Calculated properties

1. a-SrTiO3, reaction Sr-O + H2O → Sr-OH + H-O of one molecule with one Sr-O bond, at one 2.63 Å bond picked for a low transition state, with the attacked Sr bonded to 7 O, and the leaving O to 1 Ti and 3 Sr at angles of 90°, 118° and 145° to the bond, with the molecule beside it, before it reacts: r2SCAN+rVV10 (remark: a learned potential made the glass; other bonds change too) distance of the departing oxygen atom from the attacked strontium atom 2.71 Å, internuclear distance r between the attacked strontium and the oxygen of the attacking molecule 2.73 Å, separation between the incoming molecule's O and the transferred H 1.05 Å, distance d(O–H) between the leaving and transferred atoms 1.47 Å